DFT results

calcium-doped tetragonal Hf₀.₅Zr₀.₅O₂ (space group P42/nmc) with Ca on 3.12% of its cation sites and compensating vacancies on 1.56% of its O sites, in-plane cell vectors of the polar phase's (111) plane scaled by -3% biaxial strain, own orientation of lowest energy, one special quasi-random Zr₁₆Hf₁₅CaO₆₃ cell | r2SCAN+rVV10 (remark: the tetragonal cell is distorted, and is tetragonal only on average) | average AIM (Bader) charge of Ca: 1.59 e | average AIM (Bader) charge of Hf: 2.72 e | average AIM (Bader) charge of Zr: 2.68 e | average AIM (Bader) charge of O: -1.35 e
Ca-doped antipolar orthorhombic Pbca HfO₂ with 3.12% Ca on the cation sites and 1.56% charge-compensating O vacancies on the O sites, in-plane cell vectors of the polar phase's (111) plane scaled by -1% biaxial strain, own orientation of lowest energy, one special quasi-random Hf₃₁CaO₆₃ cell | r2SCAN+rVV10 | average AIM (Bader) charge of Ca: 1.57 e | average AIM (Bader) charge of Hf: 2.73 e | average AIM (Bader) charge of O: -1.37 e
Ca-doped antipolar orthorhombic Pbca ZrO₂ with 3.12% Ca on the cation sites and 1.56% charge-compensating O vacancies on the O sites, in-plane cell vectors of the polar phase's (001) plane scaled by +3% biaxial strain, own orientation of lowest energy, one special quasi-random Zr₃₁CaO₆₃ cell | r2SCAN+rVV10 | average AIM (Bader) charge of Ca: 1.59 e | average AIM (Bader) charge of Zr: 2.68 e | average AIM (Bader) charge of O: -1.35 e
polar orthorhombic (Pca21) HfO2 with Ca on 6.25% of the cation sites and compensating vacancies on 3.12% of the O sites, (111) film at -2% biaxial strain, one quasi-random Hf30Ca2O62 cell | r2SCAN+rVV10 | average AIM (Bader) charge of Ca: 1.58 e | average AIM (Bader) charge of Hf: 2.72 e | average AIM (Bader) charge of O: -1.37 e
Ca-substituted polar orthorhombic Hf₀.₅Zr₀.₅O₂ with Ca on 6.25% of cation sites and 3.12% of the O sites vacant to compensate it, (001) film, +2% biaxial strain, one Hf₁₅Zr₁₅Ca₂O₆₂ SQS | r2SCAN+rVV10 | average AIM (Bader) charge of Ca: 1.59 e | average AIM (Bader) charge of Hf: 2.73 e | average AIM (Bader) charge of Zr: 2.68 e | average AIM (Bader) charge of O: -1.36 e